First-principles data

Calculations on Ta(N(CH3)2)3 adsorbed on N-terminated ε-TaN(10-11) with rev-vdW-DF2 yield a shortest bond from adsorbate Ta to surface N of 2.16 Å, a shortest bond from adsorbate Ta to surface Ta of 2.79 Å, a shortest bond from adsorbate N to surface Ta of 2.22 Å, a longest Ta-N bond length within the adsorbate of 2.24 Å and a longest C-N bond length within the adsorbate of 1.49 Å.

Calculations on an O atom (bonded to 2 Si and Ni of the surface) of reacted O3 (split into O (on Si) and 2 × O (on Ni and Si)) on clean NiSi(010) (Pnma setting, b the shortest axis) (at a coverage of 0.89/nm²) with RPBE ΔSCF on r2SCAN+rVV10 geometries (remark: not checked against measurements; the thin slab distorts; the surface is metastable, as it has a lower form; other products may be lower) yield a core-level O 1s binding-energy shift (relative to O bonded to 2 O in gaseous O3, after adding the adsorbate-free surface's work function) of -11.47 eV.

Calculations on an O atom (bonded to 2 Ga and 1 Zn; 2.87 Å from the defect) at an O vacancy (charge +2; the missing O was bonded to 2 Ga and 1 Zn; nearest metals Zn at 2.1 Å, Ga at 2.3 Å, Ga at 2.8 Å, Zn at 3.1 Å and In at 3.1 Å) in a-InGaZnO (In:Ga:Zn = 2:1:2) with HSE06 on r2SCAN geometries (remark: such values missed their lab check; a learned potential made the glass) yield a quadrupole coupling C_Q of ¹⁷O of 5.86 MHz.

With r2SCAN on HSE06 geometries, we obtain for silicon-site germanium paired with silicon-site boron in α-quartz O2Si in P3221 (Q = +1, S = 1, ~C1) (remark: HSE06, which gave the structure, may spread the hole too far) a net spin on all the B atoms of -0.03 electrons, a net spin on all the Ge atoms of 0.00 electrons, a net spin on all the O atoms of 2.06 electrons and a net spin on all the Si atoms of -0.02 electrons.

Calculations on the reactant complex of the gas-phase insertion Si(CH3)3(N(CH3)2) + SiH2 → CH3N(CH3)Si(CH3)2SiH2CH3 (S = 0) with ωB97X-D3(BJ) yield an entropy at 298 K and 1 bar relative to the separated reactants of -179.8 J/(mol K), a N-Si distance (additional bond between the two reactants) of 2.01 Å, a N-Si Mayer bond order (additional bond between the two reactants) of 0.61 and a total Hirshfeld charge on the first reactant's atoms of 0.32 e.

Calculations on the reaction O-[C3H9Si]* + MoCl5 → O-MoCl4* + [C3H9Si]Cl at a full inhibitor layer of (dimethylamino)trimethylsilane (bound by SiMe3(NMe2) + H* → SiC3H9* + C2H7N; 3.9 per nm²) on amorphous Ta2O5 with 4.7 OH per nm² (1.27 nm² cell) with optB88-vdW//r2SCAN+rVV10 (remark: not checked against measurements; a higher saddle may lie on the way; an unconfirmed saddle; one patch of a glass that a learned potential made; other bonds change too; the slab has a lower form) yield a transition-state energy (relative to the separated reactants) of 2.21 eV and an activation barrier (from the adsorbed state) of 2.92 eV.

Calculations on the reaction F* + H* → HF(g) (recombinative desorption) at neighbouring atoms of two dimers in one row (Ge-F and Ge-H) on otherwise H-passivated Si(001)-2×1 surface (slab model with a 2.36 nm² lateral cell) with r2SCAN+rVV10 (remark: this method missed its lab check on barriers; a state with two lone dangling bonds may have a lower, spin-polarized form) yield an activation barrier of 1.87 eV, a reverse barrier (from the adsorbed products) of 0.13 eV and an overall barrier (largest rise from any state to a later one, desorption included) of 2.06 eV.

With DLPNO-CCSD(T)/CBS//B3LYP-D4 plus ωB97M-V/SMD solvation, we obtain for acid hydrolysis of the Si–N bond in the silicon nitride cluster model Si(NH2)2(OH)-N(SiH3)2 by H3O⁺ in aqueous solution (1 M etchant, 3 more waters treated explicitly, associative channel) (remark: this method missed its lab check; probably overstates the barrier, as another protonated group would leave first; ωB97M-V's Si-N barriers are far below those from measured etch rates) a Gibbs energy barrier at 25 °C (largest rise from the reactants or any minimum reached first) of 86.4 kJ/mol and a log10 of the Eyring rate per bond in s⁻¹ (25 °C, 1 mol/L of etchant) of -2.3.

Calculations on CH3Cl(ads) → CH3(ads) + Cl(ads) on Si-terminated tetragonal WSi2(112) with r2SCAN+rVV10//rev-vdW-DF2 (remark: the same calculation in rev-vdW-DF2 missed its lab check) yield an activation barrier from the adsorbed reactant of 0.68 eV and an energy of the transition state relative to the gas-phase reactant of 0.27 eV.

Calculations on an O atom (bonded to 1 In and 3 Zn; 3.15 Å from the defect) at an O vacancy holding one H (charge -1; as H on metal; the missing O was bonded to 4 Zn; nearest metals Zn at 1.8 Å, Zn at 1.9 Å, Zn at 2.4 Å, Zn at 2.6 Å and Zn at 3.2 Å) in a-InZnO (In:Zn = 1:5) with r²SCAN (remark: not checked against measurements; a learned potential made the glass; it may ionize in a larger cell; metals trap two of the electrons, and in HSE06 such forms are almost never as stable as charge +1; without the cell's charged background, about 0.2 eV higher per unit of positive charge; with the core hole its sign may differ) yield an initial-state O 1s binding-energy shift (relative to its element's mean in the defect-free film) of 0.18 eV and an initial-state O 1s binding-energy shift (relative to the same atom without the defect) of 0.20 eV.

With transition-state theory on r2SCAN+rVV10, we obtain for a single Cu adatom on Al(111) (remark: this method missed its lab check on barriers; only a scale, as the barrier is under 3 kT) a rate per path of hopping in the easiest direction (25 °C) of 6e+11 s⁻¹, a rate per path of hopping in the easiest direction (100 °C) of 8.1e+11 s⁻¹, a rate per path of hopping in the easiest direction (250 °C) of 1.1e+12 s⁻¹ and a rate per path of hopping in the easiest direction (400 °C) of 1.3e+12 s⁻¹.

With HSE06-D3(BJ)//r2SCAN+rVV10, we obtain for the reaction Ru(dmbd)(CO)3 → Ru(dmbd)(CO)2* + CO (Ru(dmbd)(CO)3 = tricarbonyl(2,3-dimethylbutadiene)ruthenium) on Si(100)-(2×1) with two H per dimer, one on each dimer atom (1.18 nm² of surface per supercell) (remark: r2SCAN+rVV10 missed its lab check on barriers) an activation barrier (from the adsorbed state) of 1.63 eV and a transition-state energy (relative to the separated reactants) of 0.95 eV.